| Formula | Symmetry | Method | Result | observed |
|---|---|---|---|---|
| rock salt baria | Fm-3m | LAK | formation energy -2.75 eV per atom | formation enthalpy = -558 kJ/mol (298 K) |
| Mg10Si3O14(OH)4 | Pnn2 | rVV10 | bulk modulus 140 GPa | Mg10Si3O14(OH)4 (superhydrous phase B, Pnnm): bulk modulus = 132.2 GPa (300 K, Birch-Murnaghan fit, pressure derivative fixed at 5.8, in situ X-ray diffraction) |